r²SCAN run on K3Ag4F12 [Im-3] finished: plasma frequency = 3.54 eV, rms Fermi velocity = 5.28 ×10⁵ m/s, resistivity times mean free path = 21.2 ×10⁻¹⁶ Ω m²
r²SCAN run on ScIrSi [P-62m, #189] finished: plasma frequency = 4.35 eV, rms Fermi velocity = 6.67 ×10⁵ m/s, resistivity times mean free path = 18.0 ×10⁻¹⁶ Ω m², lowest plasma frequency = 1.97 eV, highest plasma frequency = 7.01 eV, resistivity times mean free path along best axis = 7.42 ×10⁻¹⁶ Ω m²
r²SCAN run on ZrTiSb [I4/mmm, #139] finished: plasma frequency = 1.98 eV, rms Fermi velocity = 2.81 ×10⁵ m/s, resistivity times mean free path = 40.0 ×10⁻¹⁶ Ω m², lowest plasma frequency = 1.53 eV, highest plasma frequency = 2.16 eV, resistivity times mean free path along best axis = 34.2 ×10⁻¹⁶ Ω m²
r²SCAN run on Sc5Ir4Al [P4/mmm] finished: plasma frequency = 3.35 eV, rms Fermi velocity = 4.71 ×10⁵ m/s, resistivity times mean free path = 23.2 ×10⁻¹⁶ Ω m², lowest plasma frequency = 3.17 eV, highest plasma frequency = 3.44 eV, resistivity times mean free path along best axis = 19.9 ×10⁻¹⁶ Ω m²